r2SCAN-D4//ωB97X-D3(BJ) gives the SnH₂⁻ + NH₃⁺ ion-pair channel of gas-phase SnH₂(NH₃) under electron impact (remark: not checked against measurements) a thermochemical threshold energy at 0 K of 9.47 eV. optB88-vdW//rev-vdW-DF2 predicts that CH₃CH₂CH₂C/Co(0001) (remark: the same calculation in rev-vdW-DF2 missed its lab check) has a formation energy (against CH4(g) and H2(g)) of 2.42 eV. PBEsol predicts that the Σ17 [11̄0] symmetric tilt grain boundary on the (223) plane of rocksalt HfN (remark: not checked against measurements; a lower structure may exist; the cut leaves faces that lie above the crystal's plain ones; may depend on the cell's size) has a work of separation of 3.96 J/m². ωB97M-V//ωB97X-D3(BJ) gives the gas-phase dissociative electron attachment e⁻ + ZnEt(SH) → ZnEt + SH⁻ (remark: not checked against measurements) a thermochemical threshold energy at 0 K of 1.41 eV. rev-vdW-DF2 gives B in place of one Si atom 3.1 Å below the Si-terminated C54-TiSi2(111) surface (axes a < b < c, B relaxes off the site) (remark: the clean surface is partly reconstructed) a height of B above the clean surface's top atoms of -2.45 Å, a displacement of B from the lattice site of 1.24 Å, a distance from B to the nearest Si of 2.04 Å, a distance from B to the nearest Ti of 2.44 Å, a Bader charge of B of -1.44 e and a largest displacement of a host atom of 0.26 Å. r2SCAN-D4//ωB97X-D3(BJ) predicts that gaseous Mo(allyl)(CO)2⁺ (singlet, cation of: (allyl)dicarbonylmolybdenum) has an electronic energy of the triplet relative to the singlet of 0.34 eV. r2SCAN+rVV10 gives the ligand transfer F* + Hacac → acac* + HF, which hands acac to a top Zr atom (originally bonded to 6 F) on β-phase ZrF₄(100) (1.54 nm² cell) a length of the new O-Zr bond in the product of 2.12 Å. TASK gives Sn in place of In close to the boundary between an amorphous Al₂O₃ film and the underlying bixbyite-structure In₂O₃(001) (6.6 Å into the bixbyite In2O3 from interface 1) (remark: one site in one model; shallow levels aren't counted) a stable charge across the gap of bixbyite In2O3 of 1 e. r2SCAN with spin–orbit coupling gives Ba1 In2 in Imma (r2SCAN structure, axes a < b < c) a product ρλ of resistivity and mean free path (constant mean free path, along a) of 44.4 ×10⁻¹⁶ Ω m², a product ρλ of resistivity and mean free path (constant mean free path, along b) of 85.8 ×10⁻¹⁶ Ω m², a product ρλ of resistivity and mean free path (constant mean free path, along c) of 73.6 ×10⁻¹⁶ Ω m² and a product ρλ of resistivity and mean free path (constant mean free path, from the conductivity's mean over directions) of 62.8 ×10⁻¹⁶ Ω m². r2SCAN-D4/SMD//B3LYP-D4 predicts that the aqueous cleavage of the Sn-O bond of Sn(OH)3-OIn(OH)2(H2O) (a cluster model of an oxide of In, Ga, Zn or Sn, such as IGZO or ITO) by HF with H3O⁺ (3 further explicit waters, etchant at 1 mol/L, its parts already together, a path on which the metal first binds the new group) (remark: this method missed its lab check; includes the metal's uptake of water; the metal may hold too few waters; forms with a further bridge, which can be much lower, were left out) has a Gibbs energy of the reactant complex relative to the separated reactants (25 °C) of -149.3 kJ/mol, a Gibbs energy of the first transition state relative to the separated reactants (Sn-F forms, 25 °C) of -129.7 kJ/mol, a Gibbs energy of the intermediate relative to the separated reactants (with the bond whole and a new group other than water on the metal, 25 °C) of -186.3 kJ/mol, a Gibbs energy of the second transition state relative to the separated reactants (Sn-O breaks, 25 °C) of -128.1 kJ/mol and a Gibbs energy of the product complex relative to the separated reactants (25 °C) of -139.4 kJ/mol. HSE06 + Boltzmann transport with a constant mean free path predicts that NiAs-type niobium monosulfide (r2SCAN structure) (remark: the same calculation in r2SCAN missed its lab check; the lattice has imaginary phonons at 295 K in one or more functionals) has an apparent carrier density from the size of the mean Hall coefficient at 295 K of 4.11 ×10²² cm⁻³ and a Hall mobility at 295 K per nm of mean free path of 1.92 cm²/(V s). ωB97X-D3(BJ) predicts that gaseous Fe(CO)3(CNMe)⁺ (doublet, cation of: tricarbonyl(methyl isocyanide)iron) (remark: a ground state's spin is unsure) has a shortest Fe-C distance (center to ligand) of 1.874 Å, a longest Fe-C distance (center to ligand) of 1.950 Å, a smallest C-Fe-C angle of 89 degrees and a largest C-Fe-C angle of 180 degrees. r2SCAN+rVV10 predicts that the reaction [C2H4S2]H* + Ru(EtCp)2 → [C2H4S2]Ru(EtCp)* + EtCpH (Ru(EtCp)2 = bis(ethylcyclopentadienyl)ruthenium) at a full inhibitor layer of 1,2-ethanedithiol (bound by ethanedithiol → C2H5S2* + ½ H2; 3.2 per nm²) on bare ruthenium(0001) (1.57 nm² cell) (remark: not checked against measurements) has a transition-state energy (relative to the separated reactants) of 1.41 eV, an activation barrier (from the adsorbed state) of 2.21 eV and a reaction energy (from the separated reactants to the adsorbed products) of 0.66 eV. RPBE on rescaled r2SCAN geometries predicts that N at a vacancy trap on the Ir sublattice of iridium monosilicide in Pnma (N next to 3 Si and 1 Ir, including the vacancy's formation, N taken from N2 gas, removed Ir referred to the pure element) (remark: not checked against measurements) has a solution energy (without zero-point energy) of 2.18 eV and a solution energy (with zero-point energy from r2SCAN) of 2.22 eV. PBEsol gives wurtzite GaN with Y on 33.3% of the cation sites ((0001) film at +1% biaxial strain, one quasi-random Ga32Y16N48 cell) (remark: the same calculation in r2SCAN+rVV10 missed its lab check) an optical permittivity perpendicular to c of 6.62 and an optical permittivity along c of 6.68. RPBE predicts that a near-interface Si dangling-bond defect (two Ge neighbors, one Si neighbor) in HfO₂/SiO₂/strained Si₀.₇₅Ge₀.₂₅(001) (lattice-matched in plane to Si) (0.6 Å into the Si0.75Ge0.25 from interface 4, the lower (001) face of Si0.75Ge0.25 against SiO2, total charge 0, reaction: Si• + HCl → Si-Cl + H) (remark: one path at one site in one model; a route with other bond changes is lower; the released atom ends up bonded, not free; not checked against measurements) has an energy of the transition state relative to the neutral dangling bond alone and HCl in the gas of 2.29 eV. ωB97M-V//r2SCAN+rVV10 gives the reaction O-H* + AlMe3 → O-AlMe2* + CH4 (first ligand exchange) on hydroxyl-covered α-Al₂O₃(0001) surface bearing 15.3 bridging OH groups nm⁻² (1.37 nm² cell) (remark: r2SCAN+rVV10 missed its lab check on barriers) an activation barrier (from the adsorbed state) of 0.96 eV, a transition-state energy (relative to the separated reactants) of -0.75 eV and a reverse barrier (from the adsorbed products) of 2.03 eV. RPBE//r2SCAN+rVV10 gives the etch step (*Ge)(*Si)(*SiCl)SiCl + HCl(g) → (*Ge)(*Si)SiCl2 + *SiHCl (HCl breaking the Si-Si dimer bond; Ge in place of one of the site's Si neighbours) on Si(100)-(2×1), with one Cl on each dimer atom (1.18 nm² cell) (remark: not checked against measurements) an adsorption energy before reaction (negative if bound) of 0.05 eV and a reaction energy (from the separated reactants to the product) of 0.82 eV. LAK on r2SCAN geometries gives Tl-doped Ge (Fd-3m, 3.4×10²⁰ cm⁻³, 0.781 at.% substitutional Tl) (periodic array of neutral dopants, at the undoped r2SCAN lattice, no spin-orbit coupling, conduction band edge taken at L) (remark: not checked against measurements) a shift on doping of the lowest level into which the conduction band edge splits of 0.015 eV, a spectral weight of the lowest level into which the conduction band edge splits of 86 %, a shift on doping of the second-lowest level into which the conduction band edge splits of 0.089 eV and a spectral weight of the second-lowest level into which the conduction band edge splits of 11 %. PBE0-D3(BJ) gives gaseous Mo(CO)5(thf) (thf: tetrahydrofuran) a shortest Mo-C distance (centre to ligand) of 1.953 Å, a longest Mo-C distance (centre to ligand) of 2.040 Å, a Mo-O distance (centre to ligand) of 2.285 Å, an intrinsic atomic orbital charge on the central Mo of 0.27 e and a Bader charge on the central Mo of 1.36 e. HSE06 on r2SCAN geometries predicts that an O atom (bonded to 2 In and 1 Zn; 3.53 Å from the defect) at an O vacancy holding one H (charge -1; as H on metal; the missing O was bonded to 1 In, 1 Ga and 1 Zn; nearest metals Zn at 1.6 Å, Ga at 2.1 Å, In at 2.7 Å, In at 3.6 Å and In at 3.7 Å) in low-density amorphous InGaZnO₄ (5.24 g/cm³) (remark: such values missed their lab check; a learned potential made the glass; metals trap two of the electrons, and in HSE06 such forms are almost never as stable as charge +1; includes a lasting rearrangement of the glass) has a quadrupole coupling C_Q of ¹⁷O of 4.93 MHz. r2SCAN+rVV10 gives the reaction C2H4(g) → C2H4* (addition to dangling bonds; one C atom bonds to each site) at two neighbouring atoms of a step's edge (bare C and bare C) on otherwise H-covered 4H-SiC(0001) with bilayer steps (2.62 nm² cell) (remark: a structure isn't fully relaxed; its electronic state is in doubt) a zero-point correction to the activation barrier (from the adsorbed state) of 0.00 eV and a zero-point correction to the transition-state energy (relative to the separated reactants) of 0.04 eV. r2SCAN-D4//ωB97X-D3(BJ) gives the gas-phase dissociation GaMeCl → GaMe + Cl (remark: not checked against measurements) a bond dissociation energy at 0 K of 3.17 eV. r2SCAN with spin–orbit coupling predicts that Au4 Ca3 in R3̄ (r2SCAN structure) has a ballistic conductance per area (across the (0001) plane) of 0.300 ×10¹⁵ S/m², a ballistic conductance per area (across the (10-10) plane) of 0.259 ×10¹⁵ S/m², a ballistic conductance per area (across the (11-20) plane) of 0.260 ×10¹⁵ S/m² and a ballistic conductance per area (across the (10-11) plane) of 0.297 ×10¹⁵ S/m².